Sc6In2O (No. 225)
functional: r²SCAN
energy of formation: -1.05 eV/atom

Ba2Ag2SeTeH2 (P4mm)
functional: PET-MAD-S 1.6+D3(BJ) (machine-learned potential)
energy of formation: -0.93 eV/atom

K2NaP (No. 216)
functional: PET-OMat-S (machine-learned potential)
energy of formation: -0.20 eV/atom

In2Al2PSb3 (P3m1)
functional: SOGGA
energy of formation: -0.04 eV/atom

Sc3AuO6 (No. 2)
functional: SOGGA11
remark: doubtful: it includes the strain energy of another functional's geometry
energy of formation: -2.21 eV/atom

AgAu5Cd2 (No. 139)
functional: SOGGA
energy of formation: -0.13 eV/atom

Pb2SnSeTe2 (Imm2)
functional: r²SCAN-L
remark: doubtful: it includes the strain energy of another functional's geometry
energy of formation: -0.47 eV/atom

La3ScS (No. 221)
functional: r²SCAN
energy of formation: -0.76 eV/atom

Sc2MoZn5 (No. 107)
functional: PET-OMat-S (machine-learned potential)
energy of formation: -0.15 eV/atom

Nb2Cr3Co (No. 166)
functional: r²SCAN
energy of formation: 0.13 eV/atom

Ta2WTiC2 (No. 6)
functional: PBEsol
energy of formation: -0.59 eV/atom

NbAu (Pmma)
functional: MS-B86bl
remark: doubtful: it includes the strain energy of another functional's geometry
energy of formation: -0.22 eV/atom

Mg2HgZn2Te5 (No. 160)
functional: HSE06
energy of formation: -0.70 eV/atom

In4Co4BiSb3 (No. 215)
functional: revTPSS
remark: doubtful: it includes the strain energy of another functional's geometry
energy of formation: 0.02 eV/atom

YSn2N3 (No. 139)
functional: r²SCAN+SOC
energy of formation: -0.21 eV/atom

SnCoGe (No. 216)
functional: r²SCAN
energy of formation: 0.05 eV/atom